Relaxed structures from a DFT study of interstitial O in GaAlSb2 (P-4m2)

They can include metastable forms and reference structures, such as a clean host or a free molecule. Learned potentials proposed many of the starting structures, and made any amorphous part.

A periodic cell (Al24Ga24OSb48), relaxed in r2SCAN+rVV10 with forces of up to 0.16 eV/Å left:
97
Lattice="8.6766 0 -12.2576 4.3383 13.0149 -6.1288 8.6766 4.3383 12.2576" pbc="T T T"
Al 10.863 10.877 -15.342
Sb 10.844 8.577 -14.018
Sb 10.818 13.028 -13.769
Sb 15.179 13.013 -13.759
Sb 10.84 4.816 -13.084
Ga 8.769 8.677 -12.357
Ga 12.917 8.681 -12.36
Ga 12.99 13.021 -12.259
Sb 12.976 10.835 -10.776
Sb 8.656 6.578 -10.704
Sb 13.023 6.572 -10.712
Sb 8.67 10.813 -10.743
Sb 17.358 15.205 -10.728
Sb 8.64 2.085 -10.648
Al 10.848 2.166 -9.158
Al 10.842 6.525 -9.176
Al 6.497 6.615 -9.165
Al 10.835 10.852 -9.206
Al 15.153 10.859 -9.245
Al 6.515 11 -9.175
Sb 6.547 4.393 -7.7
Sb 15.149 8.711 -7.686
Sb 10.846 13.019 -7.657
Sb 15.191 13.01 -7.661
Sb 10.852 4.354 -7.644
Sb 10.823 8.7 -7.637
Sb 6.472 8.792 -7.626
Ga 4.393 4.348 -6.19
Ga 8.649 13.052 -6.178
Ga 8.678 4.35 -6.13
Ga 13.025 4.352 -6.126
Ga 4.311 8.684 -6.089
Ga 8.649 8.706 -6.12
Ga 13.004 8.697 -6.135
Ga 13.021 13.021 -6.141
Ga 17.37 13.012 -6.137
Sb 4.403 2.171 -4.694
Sb 8.679 2.186 -4.605
Sb 4.345 6.476 -4.614
Sb 8.665 6.526 -4.607
Sb 13.01 6.532 -4.605
Sb 17.339 10.828 -4.623
Sb 4.354 10.895 -4.632
Sb 8.666 10.895 -4.623
Sb 13.021 10.863 -4.602
Sb 13.027 15.194 -4.617
Sb 17.361 15.197 -4.624
Al 6.506 2.162 -3.073
Al 10.849 2.176 -3.063
Al 6.497 6.522 -3.064
Al 10.837 6.531 -3.075
Al 15.188 6.498 -3.077
Al 6.507 10.857 -3.073
Al 10.843 10.884 -3.077
Al 15.195 10.86 -3.063
Al 15.198 15.171 -3.082
Al 10.9 15.157 -3.021
O 2.147 4.209 -2.901
Sb 2.177 0.302 -1.619
Sb 6.499 4.339 -1.532
Sb 15.183 4.345 -1.527
Sb 10.839 4.358 -1.538
Sb 6.488 8.691 -1.526
Sb 10.837 8.708 -1.538
Sb 15.187 8.677 -1.533
Sb 10.878 13.013 -1.474
Sb 15.199 13.021 -1.514
Ga 8.676 4.348 -0.007
Ga 13.006 4.342 -0.014
Ga 8.667 8.692 -0.016
Ga 13.011 8.683 -0.014
Ga 8.683 13.028 0.008
Ga 13.052 13.021 0.033
Ga 17.342 17.305 -0.005
Ga 4.504 4.272 0.192
Ga 17.176 8.614 0.201
Sb 8.672 6.526 1.512
Sb 13.001 6.517 1.511
Sb 13.03 10.849 1.529
Sb 8.678 10.857 1.52
Sb 13.029 15.215 1.532
Sb 4.386 2.092 1.619
Al 6.518 6.539 3.067
Al 10.839 6.515 3.058
Al 15.134 6.507 3.098
Al 10.851 10.836 3.057
Al 10.854 15.187 3.063
Sb 6.498 4.35 4.581
Sb 10.847 4.332 4.584
Sb 10.846 8.68 4.608
Sb 10.856 13.009 4.598
Ga 8.668 4.32 6.082
Ga 8.628 8.692 6.076
Sb 8.62 6.508 7.568
Al 10.848 6.813 8.935
Al 10.837 10.394 9.088
Ga 8.714 4.365 12.197

A periodic cell (Al24Ga24OSb48), relaxed in r2SCAN+rVV10 with forces of up to 0.20 eV/Å left:
97
Lattice="8.6766 0 -12.2576 4.3383 13.0149 -6.1288 8.6766 4.3383 12.2576" pbc="T T T"
Al 10.848 6.51 -15.309
Al 10.847 10.837 -15.32
Sb 10.85 8.676 -13.768
Sb 10.849 13.005 -13.779
Sb 15.197 13.003 -13.779
Ga 8.684 4.33 -12.256
Ga 13.028 13.014 -12.271
Ga 13.013 8.675 -12.242
Sb 8.693 2.165 -10.729
Sb 8.673 6.504 -10.73
Sb 8.678 10.823 -10.735
Sb 13.026 10.846 -10.739
Sb 17.337 15.208 -10.702
Sb 12.963 6.598 -10.603
Al 10.883 2.132 -9.22
Al 6.523 2.155 -9.194
Al 6.507 6.504 -9.192
Al 10.852 10.67 -9.215
Al 6.516 10.842 -9.187
Al 15.181 10.847 -9.179
Al 10.787 6.471 -9.116
Sb 6.511 4.332 -7.658
Sb 10.839 12.793 -7.695
Sb 10.86 4.279 -7.646
Sb 10.826 8.605 -7.58
Sb 6.51 8.676 -7.647
Sb 15.178 8.703 -7.603
Sb 6.511 13.009 -7.642
Sb 15.173 13.019 -7.639
Ga 8.704 12.998 -6.159
Ga 12.974 13.009 -6.159
Ga 4.36 4.337 -6.118
Ga 8.682 4.313 -6.145
Ga 13.015 4.343 -6.109
Ga 8.657 8.694 -6.096
Ga 13.01 8.694 -6.082
Ga 4.344 13.004 -6.117
Ga 17.345 13.02 -6.118
Sb 4.338 2.151 -4.63
Sb 8.678 2.159 -4.62
Sb 4.332 6.512 -4.605
Sb 8.705 6.492 -4.621
Sb 13.019 6.516 -4.581
Sb 4.345 10.833 -4.594
Sb 8.667 10.864 -4.576
Sb 13.003 10.88 -4.575
Sb 17.35 10.864 -4.58
Sb 12.984 15.204 -4.639
Sb 17.345 15.189 -4.59
Al 6.505 1.906 -3.122
Al 2.201 2.162 -3.051
Al 6.522 6.55 -3.131
Al 15.15 15.172 -3.086
Al 10.818 2.175 -3.045
Al 10.849 6.513 -3.045
Al 15.192 6.502 -3.048
Al 6.507 10.83 -3.042
Al 15.177 10.843 -3.047
Al 10.836 10.855 -3.037
O 6.52 2.877 -1.717
Sb 2.189 4.347 -1.508
Sb 15.186 4.34 -1.503
Sb 10.831 4.355 -1.497
Sb 6.517 8.661 -1.497
Sb 10.845 8.681 -1.501
Sb 15.183 8.674 -1.508
Sb 10.838 13.034 -1.503
Sb 15.172 13.017 -1.52
Sb 6.509 4.747 -1.172
Ga 13.012 4.336 0.012
Ga 8.687 8.7 0.03
Ga 13.017 8.678 0.019
Ga 8.67 13.041 0.023
Ga 13.011 13.026 0.011
Ga 17.345 13.005 -0.004
Ga 17.349 17.324 -0.009
Ga 4.253 4.458 0.147
Ga 8.762 4.478 0.154
Sb 4.374 2.175 1.489
Sb 13.021 6.51 1.54
Sb 8.674 10.875 1.543
Sb 13.011 10.86 1.533
Sb 13.016 15.193 1.543
Sb 8.729 6.622 1.664
Al 6.511 2.181 3.071
Al 6.505 6.533 3.125
Al 10.847 10.85 3.075
Al 10.842 15.191 3.075
Al 10.906 6.538 3.151
Sb 6.511 4.344 4.628
Sb 10.839 4.316 4.609
Sb 10.835 13.022 4.611
Sb 10.862 8.713 4.658
Ga 13.012 13.013 6.117
Ga 8.682 4.344 6.151
Ga 8.679 8.686 6.163
Sb 8.692 6.518 7.682

A periodic cell (Al24Ga24OSb48), relaxed in r2SCAN+rVV10 with forces of up to 0.17 eV/Å left:
97
Lattice="8.6766 0 -12.2576 4.3383 13.0149 -6.1288 8.6766 4.3383 12.2576" pbc="T T T"
Sb 10.834 8.68 -13.811
Sb 15.183 12.993 -13.799
Ga 12.993 8.645 -12.292
Ga 13.079 12.99 -12.205
Sb 8.658 2.15 -10.721
Sb 8.677 6.519 -10.743
Sb 13.011 6.506 -10.732
Sb 8.672 10.835 -10.725
Sb 12.993 10.795 -10.747
Sb 17.345 15.171 -10.748
Al 10.831 2.157 -9.196
Al 6.506 2.367 -9.171
Al 10.839 6.497 -9.197
Al 10.839 10.83 -9.184
Al 15.165 10.782 -9.236
Sb 10.839 4.328 -7.657
Sb 15.179 8.649 -7.654
Sb 6.51 8.728 -7.677
Sb 15.122 12.96 -7.735
Sb 6.497 4.501 -7.632
Sb 10.838 8.662 -7.646
Sb 6.491 13.04 -7.643
Sb 10.837 13.005 -7.648
Sb 6.48 0.449 -7.348
Ga 17.29 12.902 -6.26
Ga 13.013 4.324 -6.141
Ga 8.673 4.354 -6.135
Ga 8.663 8.673 -6.134
Ga 13.012 8.66 -6.13
Ga 8.665 13.007 -6.129
Ga 13.011 13.004 -6.132
Ga 21.67 17.323 -6.126
Ga 4.258 0.055 -5.999
Sb 17.281 15.032 -4.755
Sb 4.374 10.791 -4.656
Sb 8.67 2.193 -4.594
Sb 4.32 6.514 -4.602
Sb 8.673 6.514 -4.602
Sb 13.009 6.492 -4.611
Sb 8.678 10.842 -4.603
Sb 13.016 10.836 -4.611
Sb 17.344 10.814 -4.636
Sb 13.018 15.178 -4.604
Sb 4.293 2.24 -4.531
Al 19.468 15.027 -3.294
Al 10.847 2.171 -3.064
Al 6.497 6.487 -3.073
Al 10.842 6.49 -3.07
Al 15.182 6.473 -3.076
Al 6.504 10.809 -3.074
Al 10.852 10.824 -3.07
Al 15.189 10.82 -3.077
Al 19.498 10.84 -3.069
Al 15.214 15.142 -3.096
Al 10.841 15.167 -3.078
Al 6.499 2.168 -3.046
O 19.131 16.589 -2.698
Sb 6.501 4.336 -1.51
Sb 10.851 4.336 -1.515
Sb 15.175 4.308 -1.532
Sb 2.138 4.36 -1.493
Sb 15.184 8.649 -1.538
Sb 6.504 8.651 -1.525
Sb 10.852 8.657 -1.527
Sb 10.842 13.001 -1.537
Sb 15.182 12.993 -1.535
Ga 4.324 4.331 0.005
Ga 8.678 4.326 0.001
Ga 13.022 4.276 0.009
Ga 13.023 8.619 -0.007
Ga 8.679 8.653 -0.012
Ga 17.328 8.666 0.019
Ga 8.675 12.997 -0.016
Ga 13.011 12.996 -0.019
Ga 17.356 13.014 -0.026
Sb 4.325 2.163 1.525
Sb 8.684 6.496 1.526
Sb 13.032 6.46 1.541
Sb 8.671 10.827 1.504
Sb 13.014 10.818 1.49
Sb 13.009 15.171 1.504
Al 10.85 10.811 3.03
Al 15.18 10.935 3.025
Al 10.842 15.156 3.045
Al 6.51 6.484 3.058
Al 10.856 6.484 3.063
Al 15.169 15.223 3.055
Sb 6.509 4.318 4.598
Sb 10.882 4.306 4.586
Sb 10.838 8.659 4.594
Sb 10.842 12.975 4.567
Ga 8.698 4.31 6.096
Ga 8.672 8.636 6.123
Ga 12.991 8.695 6.129
Ga 13.022 12.981 6.082
Sb 8.673 6.474 7.639
Al 10.798 6.542 9.234

A periodic cell (Al12Ga12OSb24, charge -2), relaxed in r2SCAN+rVV10 with forces of up to 0.14 eV/Å left:
49
Lattice="-4.3383 -8.6766 -6.1288 4.3383 -8.6766 6.1288 -8.6766 4.3383 6.1288" pbc="T T T"
Ga -4.363 -8.686 -6.073
Al -2.191 -10.843 -3.066
Al -2.202 -6.53 -3.018
Al -6.507 -6.462 -2.928
Sb -2.182 -13.022 -1.52
Sb -2.153 -8.701 -1.497
Sb -2.209 -4.335 -1.499
Sb -6.371 -8.675 -1.448
Ga -8.606 -4.326 -0.068
Ga -4.482 -4.209 -0.096
Ga -8.613 -8.683 -0.047
Ga -0.023 -4.337 0.027
Ga -4.067 -8.688 0.358
Sb -4.495 -11.047 1.47
Sb 0.004 -10.845 1.515
Sb -8.718 -6.504 1.485
Sb -0.011 -6.514 1.525
Sb -4.486 -6.322 1.452
Sb -0.037 -15.177 1.563
Sb -8.717 -2.208 1.559
Sb -4.298 -2.182 1.592
Sb -0.06 -2.182 1.573
O -2.601 -8.69 1.919
Al -2.302 -10.263 2.77
Al -2.312 -7.107 2.761
Al -6.566 -6.492 3.048
Al -6.578 -10.886 3.067
Al 2.138 -10.831 3.102
Al 2.155 -6.51 3.055
Al -6.513 -2.16 3.066
Al -2.185 -2.21 3.208
Sb -2.206 -12.759 4.396
Sb -2.181 -4.599 4.38
Sb -6.539 -13.026 4.646
Sb -6.485 -8.685 4.585
Sb 2.141 -8.659 4.645
Sb -6.467 -4.336 4.586
Sb -6.515 0.002 4.623
Sb -2.115 -8.666 4.906
Ga -0.123 -4.459 6.017
Ga -4.234 -4.363 6.046
Ga -8.665 -8.683 6.133
Ga -8.607 -4.334 6.113
Ga -4.37 -8.676 6.229
Ga 0.065 -8.661 6.314
Sb -4.372 -2.196 7.61
Sb -4.372 -6.468 7.688
Sb 0.042 -6.47 7.731
Al -2.18 -6.505 9.209

A periodic cell (Al12Ga12OSb24, charge +1, net moment 1 μB), relaxed in HSE06 with forces of up to 0.19 eV/Å left:
49
Lattice="-4.3383 -8.6766 -6.1288 4.3383 -8.6766 6.1288 -8.6766 4.3383 6.1288" pbc="T T T"
Al -6.515 -6.51 -3.118
O -2.232 -8.821 -2.92
Sb -2.179 -4.54 -1.689
Sb -2.185 -12.717 -1.604
Sb -6.527 -8.699 -1.599
Sb -6.482 -4.358 -1.581
Sb -2.214 -8.209 -0.855
Ga -0.038 -12.972 -0.052
Ga -8.644 -4.351 -0.086
Ga -4.288 -4.369 -0.085
Ga -4.574 -8.725 0.17
Sb -0.054 -15.199 1.439
Sb -8.641 -6.528 1.424
Sb -0.094 -2.225 1.394
Sb -8.669 -2.215 1.482
Sb -4.332 -2.198 1.463
Sb -4.392 -10.923 1.599
Sb 0.018 -10.893 1.579
Sb -4.383 -6.464 1.565
Sb -0.004 -6.441 1.587
Al -10.884 -6.223 2.77
Al -10.884 -2.669 2.85
Al -6.501 -2.181 3.004
Al -2.183 -2.206 3.016
Al -6.577 -10.877 3.09
Al -2.178 -10.841 3.064
Al -6.565 -6.51 3.075
Al -2.201 -6.51 3.088
Al 2.175 -6.327 3.083
Sb 2.121 -8.618 4.518
Sb -6.52 -0.018 4.534
Sb -6.535 -13.055 4.595
Sb -6.538 -8.688 4.586
Sb -2.2 -8.688 4.605
Sb -6.518 -4.328 4.577
Sb -2.205 -4.334 4.599
Ga -8.733 -0.067 6.005
Ga -4.381 -8.686 6.123
Ga -0.006 -8.681 6.092
Ga 4.259 -8.701 6.051
Ga -4.37 -4.339 6.133
Ga -0.001 -4.311 6.07
Ga -4.354 -0.028 6.058
Ga -8.503 -4.341 6.295
Sb -4.355 -6.519 7.645
Sb 0.004 -6.496 7.597
Sb -4.37 -2.155 7.638
Al -2.163 -6.51 9.142
Al -6.487 -6.539 9.213

A periodic cell (Al12Ga12OSb24), relaxed in HSE06 with forces of up to 0.23 eV/Å left:
49
Lattice="-4.3383 -8.6766 -6.1288 4.3383 -8.6766 6.1288 -8.6766 4.3383 6.1288" pbc="T T T"
Ga -4.256 -8.53 -5.985
Al -6.496 -6.471 -3.037
Sb -2.181 -13.024 -1.535
Sb -6.485 -8.659 -1.54
Sb -2.163 -8.749 -1.532
Sb -2.148 -4.487 -1.548
Sb -6.497 -4.311 -1.523
Ga -4.348 -12.972 0.013
Ga -4.327 -8.647 0.005
Ga -8.675 -4.35 -0.015
Ga -4.307 -4.315 -0.029
Sb 0.003 -10.857 1.46
Sb -4.319 -10.81 1.535
Sb -8.675 -6.523 1.507
Sb -4.328 -6.471 1.517
Sb -0.01 -6.493 1.493
Sb -8.649 -2.183 1.494
Sb -4.294 -2.134 1.493
Sb 0.006 -2.139 1.491
Sb 0.057 -15.066 1.627
Al -6.505 -10.844 3.048
Al -2.123 -10.844 3.044
Al -10.849 -6.537 3.042
Al -6.503 -6.506 3.042
Al -6.474 -2.163 3.023
Al -2.159 -6.489 3.057
Al -10.773 -2.264 3.087
Al -2.143 -2.145 3.054
O 2.209 -10.034 4.248
Sb -6.536 -12.979 4.621
Sb -6.498 -8.679 4.563
Sb -2.123 -8.67 4.568
Sb -6.5 -4.33 4.559
Sb -2.158 -4.319 4.58
Sb -6.507 -0.004 4.575
Sb 2.186 -8.227 4.922
Ga -8.668 -8.671 6.083
Ga -4.304 -8.71 6.066
Ga -4.338 -4.363 6.092
Ga -8.66 -4.331 6.103
Ga -8.68 0.019 6.097
Ga -4.331 -0.001 6.095
Ga -0.07 -8.537 6.253
Sb -4.318 -6.553 7.579
Sb -4.313 -2.183 7.605
Sb -0.045 -6.39 7.76
Al -6.497 -6.771 9.07
Al -6.5 -2.099 9.099
Al -2.24 -6.474 9.236

A periodic cell (Al12Ga12OSb24, charge -1, net moment 1 μB), relaxed in HSE06 with forces of up to 0.36 eV/Å left:
49
Lattice="-4.3383 -8.6766 -6.1288 4.3383 -8.6766 6.1288 -8.6766 4.3383 6.1288" pbc="T T T"
Al -2.222 -6.588 -3.018
Al -6.472 -6.3 -3.013
Sb -2.174 -13.08 -1.594
Sb -6.532 -8.592 -1.611
Sb -6.492 -4.035 -1.581
Sb -2.207 -8.759 -1.505
Sb -2.189 -4.379 -1.537
Ga -8.661 -4.369 -0.05
Ga -4.429 -8.753 -0.019
Ga -0.029 -4.403 0.012
Ga -4.358 -4.344 -0.007
Ga -0.024 -0.055 -0.007
Sb -4.441 -11.013 1.361
Sb 0.058 -10.955 1.402
Sb -0.013 -15.223 1.513
Sb -8.669 -6.558 1.476
Sb -4.354 -6.561 1.454
Sb -0.008 -6.597 1.494
Sb -0.019 -2.215 1.521
Sb -8.728 -2.29 1.596
Sb -4.281 -2.252 1.608
Al -2.21 -10.629 2.711
O -2.257 -8.917 2.863
Al -2.201 -7.163 2.915
Al -6.511 -10.943 2.995
Al -6.49 -6.561 3.008
Al -10.841 -6.545 3.03
Al 2.107 -10.861 3.091
Al -6.503 -2.216 3.064
Al -2.134 -2.193 3.149
Sb -2.173 -4.556 4.341
Sb -6.476 -8.763 4.515
Sb -6.474 -4.406 4.549
Sb -6.527 -13.067 4.585
Sb 2.13 -8.689 4.603
Sb -6.537 -0.043 4.59
Sb -2.179 -8.014 5.417
Ga -8.646 -8.78 6.027
Ga -0.101 -4.482 5.963
Ga -4.241 -4.427 6.015
Ga -8.633 -4.405 6.075
Ga -4.336 -0.055 6.086
Ga -4.489 -8.782 6.284
Ga 0.127 -8.731 6.326
Sb -4.332 -2.261 7.575
Sb -4.41 -6.508 7.696
Sb 0.057 -6.471 7.724
Al -6.503 -2.222 9.124
Al -2.186 -6.556 9.167

A periodic cell (Al12Ga12OSb24, charge -2), relaxed in HSE06 with forces of up to 0.20 eV/Å left:
49
Lattice="-4.3383 -8.6766 -6.1288 4.3383 -8.6766 6.1288 -8.6766 4.3383 6.1288" pbc="T T T"
Al -6.566 -6.493 -3.078
Sb -2.205 -12.768 -1.732
Sb -2.181 -4.591 -1.745
Sb -6.488 -8.685 -1.543
Sb -6.469 -4.337 -1.546
Sb -2.123 -8.668 -1.232
Ga -4.266 -13.005 -0.064
Ga -0.144 -12.893 -0.095
Ga -0.121 -4.454 -0.111
Ga -4.236 -4.357 -0.08
Ga -8.669 -8.678 0.006
Ga -8.606 -4.335 -0.014
Ga -4.372 -8.68 0.101
Ga 0.057 -8.658 0.18
Ga -12.74 -4.351 0.357
Sb -0.15 -15.006 1.459
Sb -8.666 -6.505 1.522
Sb -0.158 -2.365 1.475
Sb -8.685 -2.176 1.526
Sb -4.373 -2.195 1.491
Sb -4.376 -10.886 1.566
Sb 0.038 -10.856 1.591
Sb -4.368 -6.467 1.558
Sb 0.038 -6.471 1.605
O -11.275 -4.352 1.914
Al -10.976 -5.923 2.765
Al -10.987 -2.771 2.757
Al -6.54 -10.865 3.11
Al -2.173 -10.838 3.068
Al -6.532 -6.493 3.101
Al -2.181 -6.506 3.081
Al -6.524 -2.174 3.056
Al -2.24 -2.208 3.069
Al 2.153 -10.885 3.203
Al 2.169 -6.465 3.198
Sb -6.489 -13.037 4.625
Sb -6.546 -8.672 4.627
Sb -2.177 -8.676 4.62
Sb -6.537 -4.322 4.642
Sb -2.199 -4.349 4.641
Sb -6.521 -0.009 4.603
Sb 2.3 -8.677 4.675
Ga 0.061 -8.684 6.083
Ga -4.359 -8.674 6.157
Ga -4.363 -4.345 6.181
Sb -0.04 -6.505 7.62
Sb -4.393 -6.518 7.704
Sb -4.374 -2.16 7.694
Al -2.189 -6.506 9.192

A periodic cell (Al12Ga12OSb24, charge +2), relaxed in HSE06 with forces of up to 0.23 eV/Å left:
49
Lattice="-4.3383 -8.6766 -6.1288 4.3383 -8.6766 6.1288 -8.6766 4.3383 6.1288" pbc="T T T"
Al -6.527 -6.502 -3.134
O -2.234 -8.723 -2.89
Sb -2.193 -12.705 -1.616
Sb -6.577 -8.688 -1.608
Sb -2.185 -4.683 -1.604
Sb -6.486 -4.364 -1.586
Sb -2.207 -8.384 -0.792
Ga -0.059 -12.956 -0.073
Ga -4.325 -4.385 -0.062
Ga -8.646 -4.343 -0.102
Ga -4.646 -8.689 0.155
Sb -0.081 -15.188 1.409
Sb -8.65 -6.497 1.442
Sb -0.09 -2.201 1.408
Sb -8.644 -2.203 1.454
Sb -4.333 -2.194 1.459
Sb -4.378 -10.908 1.59
Sb 0.004 -10.904 1.585
Sb -4.396 -6.462 1.593
Sb 0.011 -6.438 1.611
Al -10.888 -6.137 2.783
Al -10.882 -2.612 2.77
Al -6.497 -2.17 2.999
Al -2.193 -2.204 3.016
Al -6.571 -10.857 3.079
Al -2.182 -10.832 3.069
Al -6.577 -6.525 3.09
Al -2.196 -6.509 3.088
Sb 2.134 -8.685 4.51
Sb -6.522 -0.008 4.53
Sb -6.52 -13.052 4.572
Sb -6.542 -8.693 4.602
Sb -2.185 -8.682 4.6
Sb -6.484 -4.325 4.564
Sb -2.208 -4.333 4.6
Ga -8.699 -0.069 6.035
Ga -4.364 -8.675 6.101
Ga 0.01 -8.678 6.078
Ga -4.363 -4.339 6.144
Ga 0 -4.294 6.054
Ga -4.387 -0.007 6.081
Ga -8.425 -4.322 6.302
Sb 0.003 -6.487 7.579
Sb -4.367 -2.153 7.642
Sb -4.359 -6.533 7.65
Al -2.16 -6.507 9.124
Al -6.489 -6.641 9.208
Al -6.485 -2.023 9.221
Ga -4.399 -4.356 12.15

A periodic cell (Al12Ga12OSb24, charge +1, net moment 1 μB), relaxed in DD-RSH-CAM with forces of up to 0.43 eV/Å left:
49
Lattice="-4.3383 -8.6766 -6.1288 4.3383 -8.6766 6.1288 -8.6766 4.3383 6.1288" pbc="T T T"
Al -6.514 -6.508 -3.119
O -2.233 -8.817 -2.912
Sb -2.177 -4.545 -1.714
Sb -2.184 -12.703 -1.613
Sb -6.526 -8.698 -1.609
Sb -6.477 -4.357 -1.585
Sb -2.215 -8.208 -0.861
Ga -0.039 -12.972 -0.054
Ga -4.276 -4.37 -0.091
Ga -8.642 -4.349 -0.087
Ga -4.576 -8.732 0.169
Sb -0.051 -15.198 1.446
Sb -8.643 -6.527 1.432
Sb -0.092 -2.229 1.403
Sb -8.671 -2.215 1.493
Sb -4.332 -2.201 1.467
Sb -4.393 -10.93 1.608
Sb 0.021 -10.898 1.588
Sb -4.383 -6.465 1.567
Sb -0.005 -6.442 1.59
Al -10.885 -6.213 2.776
Al -10.885 -2.672 2.855
Al -6.499 -2.178 3.004
Al -2.183 -2.208 3.016
Al -6.578 -10.88 3.091
Al -2.177 -10.84 3.063
Al -6.564 -6.51 3.074
Al -2.202 -6.511 3.086
Al 2.173 -6.317 3.086
Sb 2.12 -8.611 4.507
Sb -6.522 -0.016 4.531
Sb -6.537 -13.058 4.594
Sb -6.538 -8.69 4.58
Sb -2.201 -8.688 4.601
Sb -6.519 -4.327 4.568
Sb -2.206 -4.335 4.593
Ga -8.741 -0.069 6.001
Ga -4.383 -8.687 6.125
Ga -0.004 -8.682 6.091
Ga 4.254 -8.702 6.053
Ga -4.372 -4.34 6.133
Ga 0.002 -4.313 6.066
Ga -4.353 -0.028 6.057
Ga -8.504 -4.348 6.294
Sb 0.005 -6.496 7.602
Sb -4.373 -2.156 7.646
Sb -4.357 -6.519 7.654
Al -2.163 -6.509 9.141
Al -6.486 -6.537 9.221

A periodic cell (Al12Ga12OSb24), relaxed in DD-RSH-CAM with forces of up to 0.50 eV/Å left:
49
Lattice="-4.3383 -8.6766 -6.1288 4.3383 -8.6766 6.1288 -8.6766 4.3383 6.1288" pbc="T T T"
Ga -4.255 -8.529 -5.985
Al -6.496 -6.471 -3.038
Sb -2.148 -4.486 -1.552
Sb -2.182 -13.03 -1.542
Sb -2.162 -8.753 -1.536
Sb -6.484 -8.658 -1.547
Sb -6.497 -4.312 -1.528
Ga -4.347 -12.973 0.013
Ga -4.327 -8.645 0.005
Ga -8.676 -4.351 -0.016
Ga -4.307 -4.313 -0.028
Sb 0.004 -10.854 1.469
Sb -4.318 -10.809 1.541
Sb -8.675 -6.523 1.513
Sb -4.328 -6.469 1.523
Sb -0.013 -6.491 1.497
Sb -8.649 -2.183 1.5
Sb -4.293 -2.133 1.498
Sb 0.005 -2.139 1.496
Sb 0.057 -15.063 1.634
Al -6.504 -10.844 3.048
Al -2.124 -10.846 3.043
Al -10.849 -6.54 3.042
Al -6.504 -6.506 3.042
Al -6.474 -2.163 3.021
Al -2.16 -6.489 3.058
Al -10.772 -2.266 3.088
Al -2.143 -2.145 3.054
O 2.209 -10.032 4.253
Sb -6.537 -12.98 4.614
Sb -6.498 -8.678 4.558
Sb -2.122 -8.671 4.56
Sb -6.5 -4.329 4.552
Sb -2.157 -4.318 4.575
Sb -6.506 -0.006 4.569
Sb 2.186 -8.231 4.913
Ga -8.668 -8.67 6.083
Ga -4.302 -8.71 6.065
Ga -4.339 -4.363 6.092
Ga -8.658 -4.329 6.104
Ga -8.679 0.022 6.097
Ga -4.33 -0.001 6.095
Ga -0.071 -8.537 6.252
Sb -4.321 -6.552 7.587
Sb -4.311 -2.184 7.61
Sb -0.047 -6.39 7.768
Al -6.497 -6.763 9.076
Al -6.5 -2.105 9.095
Al -2.242 -6.475 9.238

A periodic cell (Al12Ga12OSb24, charge -1, net moment 1 μB), relaxed in DD-RSH-CAM with forces of up to 0.20 eV/Å left:
49
Lattice="-4.3383 -8.6766 -6.1288 4.3383 -8.6766 6.1288 -8.6766 4.3383 6.1288" pbc="T T T"
Al -2.216 -6.594 -3.02
Al -6.471 -6.292 -3.006
Sb -2.175 -13.078 -1.599
Sb -6.544 -8.586 -1.62
Sb -2.206 -8.759 -1.502
Sb -2.185 -4.384 -1.542
Ga -8.648 -4.354 -0.06
Ga -4.442 -8.754 -0.019
Ga -0.03 -4.4 0.019
Ga -4.361 -4.347 -0.014
Ga -0.026 -0.061 0.003
Sb -4.451 -11.023 1.36
Sb 0.073 -10.965 1.4
Sb -0.014 -15.227 1.526
Sb -4.356 -6.562 1.462
Sb -0.01 -6.598 1.506
Sb -8.667 -6.539 1.483
Sb -0.023 -2.219 1.541
Sb -8.722 -2.278 1.596
Sb -4.286 -2.255 1.611
Al -2.204 -10.623 2.675
O -2.25 -8.956 2.823
Al -2.201 -7.237 2.886
Al -6.509 -10.947 3.003
Al -6.491 -6.558 3.011
Al -10.837 -6.539 3.032
Al 2.107 -10.863 3.1
Al -6.505 -2.212 3.065
Al -2.143 -2.194 3.16
Sb -2.184 -4.568 4.314
Sb -2.148 -12.693 4.529
Sb -6.473 -8.762 4.506
Sb -6.467 -4.401 4.544
Sb -6.528 -13.068 4.588
Sb 2.128 -8.69 4.605
Sb -6.535 -0.043 4.594
Sb -2.177 -8.005 5.404
Ga -0.117 -4.485 5.947
Ga -8.645 -8.792 6.025
Ga -4.231 -4.41 6.017
Ga -8.624 -4.406 6.075
Ga -4.335 -0.045 6.099
Ga -4.498 -8.754 6.293
Ga 0.131 -8.724 6.342
Sb -4.333 -2.252 7.593
Sb -4.409 -6.488 7.711
Sb 0.056 -6.462 7.734
Al -6.507 -2.225 9.132
Al -2.184 -6.557 9.174

A periodic cell (Al12Ga12OSb24, charge -2), relaxed in DD-RSH-CAM:
49
Lattice="-4.3383 -8.6766 -6.1288 4.3383 -8.6766 6.1288 -8.6766 4.3383 6.1288" pbc="T T T"
Al -6.571 -6.492 -3.069
Sb -2.202 -12.756 -1.751
Sb -2.183 -4.607 -1.762
Sb -6.459 -4.332 -1.552
Sb -6.503 -8.683 -1.543
Sb -2.132 -8.669 -1.241
Ga -4.254 -13.004 -0.066
Ga -0.148 -12.892 -0.097
Ga -0.131 -4.457 -0.109
Ga -4.226 -4.355 -0.079
Ga -8.604 -4.334 -0.021
Ga -4.383 -8.676 0.101
Ga 0.059 -8.66 0.174
Ga -12.718 -4.352 0.376
Sb -0.157 -15.003 1.47
Sb -8.665 -6.503 1.526
Sb -0.168 -2.37 1.493
Sb -8.683 -2.175 1.531
Sb -4.373 -2.191 1.501
Sb -4.376 -10.883 1.57
Sb 0.041 -10.858 1.6
Sb -4.369 -6.466 1.569
Sb 0.04 -6.473 1.616
O -11.256 -4.353 1.876
Al -10.977 -5.886 2.729
Al -10.986 -2.809 2.721
Al -6.542 -10.865 3.105
Al -2.173 -10.833 3.064
Al -6.533 -6.496 3.102
Al -2.18 -6.505 3.083
Al -6.524 -2.17 3.058
Al -2.248 -2.208 3.083
Al 2.153 -10.889 3.219
Al 2.167 -6.469 3.216
Sb -6.49 -13.038 4.614
Sb -6.542 -8.676 4.621
Sb -2.173 -8.675 4.615
Sb -2.196 -4.352 4.645
Sb -6.537 -4.322 4.632
Sb -6.526 -0.006 4.6
Sb 2.321 -8.681 4.687
Ga 0.071 -8.682 6.09
Ga -4.343 -0.006 6.143
Ga -4.357 -8.672 6.154
Ga -4.365 -4.346 6.186
Sb -0.04 -6.502 7.63
Sb -4.403 -6.518 7.712
Sb -4.382 -2.163 7.707
Al -2.196 -6.507 9.188
